Calculated properties

According to MS1, the (001) surface of NbNi2 in I4/mmm (11.7 Å film) has a WF of 5.1 eV.

According to DFT-r2SCAN, S substituting for Se in La3BiSe2 in P-3m1 (1 in 8) has a mean density of states in a window of roughly ±0.4 eV centred on EF of 0.491 states/eV per atom.

According to MACE-MPA-0 (machine-learned potential), N on the O site (NO) (next to 4 Eu) in Eu2Sn2O7 (europium stannate) in Fd-3m (1 in 28) has a substitution energy of 4.6 eV.

According to HLE17, a neutral Sb self-interstitial (Sb_i) in In7P6Sb in P1 (28-atom cell) has a calculated E_LUMO − E_HOMO of 0.000 eV.

According to DFT-HSE06, Rh3Cu3S8 in R-3m has a bulk modulus K of 105 GPa.

At the PET-OMat-S+D3(BJ) (machine-learned potential) level, a 2D sheet of W5S7Se3 in Cm (1 layer) shows an E_form of -0.7 eV per atom.

According to HSE06+D3(BJ), VHgO3 in P-1 (remark: doubtful) has a harmonic mean of the directional hole effective masses of 0.832 mₑ.

At the PET-OMAD-S (machine-learned potential) level, the (11-20) surface of MgYPd4Sn2 in R-3m (6.9 Å film) shows a specific surface energy of 1.0 J m-2.

According to DFT-HSE06, neutral antisite Nb on the Ag sublattice (NbAg) (site 2 of 3) in NbTaAg6S8 in P-4m2 (32-atom cell) has a calculated E_LUMO − E_HOMO of 1.248 eV.

According to r²SCAN+D3(BJ)-ATM, a (001)-oriented surface of Zr2O in P42/mnm (9.8 Å film) has a mean density of states in a window of roughly ±0.2 eV centred on EF of 0.705 states/eV per atom.

Experimentally, ZnN6 (phase not stated) has a formation enthalpy of 0.322 eV/atom (298.15 K). According to PET-OMAD-S (machine-learned potential), ZnN6 in C2 has an E_form of 0.3 eV per atom.

At the WC level, Sn4NbTa in I422 shows a mean density of states in a window of roughly ±0.4 eV centred on EF of 0.596 states/eV per atom.

At the DFT-PBEsol level, NaGeBiTe3 in P3m1 shows an average volume per atom of 30 Å³/atom.

According to EAM (force field), AlCo5Ni6 in Immm has a G_VRH of 62.47 GPa, a Young's modulus (Voigt–Reuss–Hill average) of 165.7 GPa, a Γ-point frequency of the computational cell's topmost phonon branch of 334.3 cm^-1, a Voigt-Reuss-Hill Poisson ratio ν_VRH of 0.326, a polycrystalline longitudinal sound velocity of 5.434 km s⁻¹ and a transverse acoustic velocity vT in polycrystalline form of 2.760 km s⁻¹.

At the DFT-PBEsol level, a (100)-oriented surface of Hg2CdS3 in Imm2 (12.4 Å film) shows a specific surface energy of 0.3 J m-2.

At the DFT (LDA) level, neutral antisite Te on the S sublattice (TeS) (site 1 of 4) in a sheet of Sb6S4Te5 (30-atom cell) (remark: doubtful) shows a conduction band minimum below the vacuum level of 4.4 eV.

According to DFT-HSE06, a slab cut parallel to the (100) plane of In3Zr (about 11 Å thick, with Pb for the outermost In) has a calculated bandgap of 0.0 eV.

At the DFT-HSE06 level, a neutral Si vacancy (VSi) in MnGdSi in P4/nmm (24-atom cell, from the pure elements) (remark: doubtful: it includes the strain energy of another functional's geometry) shows an energy of formation of 2.4 eV.

At the r²SCAN+SOC level, the (001) surface of Zr3Au2Zn4 in C2/m (7.0 Å film) (remark: doubtful: it includes the strain energy of another functional's geometry) shows a specific surface energy of 1.4 J m-2.

According to N12, a (101)-oriented surface of CuZr4As in P4/mcc (6.2 Å film) has a WF of 3.2 eV.

At the HSE06+D3(BJ) level, Mo5S6Se4 in Cm shows a calculated widest DOS gap near the Fermi level EF of 1.435 eV and a calculated E_LUMO − E_HOMO of 1.435 eV.

According to r²SCAN+SOC, a (10-10)-oriented surface of PtHf6Se2 in P-62m (6.4 Å film) (remark: doubtful: it includes the strain energy of another functional's geometry) has a specific surface energy of 1.3 J m-2.

According to r²SCAN+SOC, a neutral Al-on-Ga antisite in Ti2Rh2Ni2GaAl in P-4m2 (32-atom cell, from the pure elements) has an energy of formation of -0.5 eV.

According to optB86b-vdW, a (11-20)-oriented surface of Al4InP4As in R3m (7.9 Å film) (remark: doubtful: it includes the strain energy of another functional's geometry) has a specific surface energy of 1.0 J m-2.

According to DFT-r2SCAN, a (010)-oriented surface of Al2GaB2N5 in Imm2 (14.3 Å film) has a calculated bandgap of 2.4 eV.

At the DFT-r2SCAN level, Sb on the Ta site (SbTa) (site 1 of 2) in IrTa in Pmma (1 in 12) shows an a-axis length of 13.79 angstrom, a b-axis lattice constant of 2.864 angstrom, a c lattice constant of 4.848 angstrom, an average of the 12 shortest interatomic distances from the doping site of 2.848 angstrom and a relative variation of the volume per atom of 0.580 %.

According to SevenNet-l3i5 (machine-learned potential), a neutral F vacancy (VF) (3-fold site) in LaBaF5 in C2/c (28-atom cell, from the pure elements) has an energy of formation of 5.4 eV.

According to DFT (LDA), a 2D sheet of Pb2KC2O6F in P63/mmc (2 layers) has a conduction band minimum below the vacuum level of 2.5 eV.

At the DFT-PBEsol level, PuPt in Cmcm shows an average volume per atom of 22 Å³/atom.

At the PET-MAD-S 1.6 (machine-learned potential) level, Ra2AsI in R-3m shows an E_form of -1.6 eV per atom.

According to r²SCAN+D3(BJ), GaCdSbTe in R3m (remark: doubtful: it includes the strain energy of another functional's geometry) has an E_form of -0.3 eV per atom.

According to DFT (LDA), Ga6InAl3P10 in P1 (remark: doubtful: it includes the strain energy of another functional's geometry) has an E_form of -0.4 eV per atom.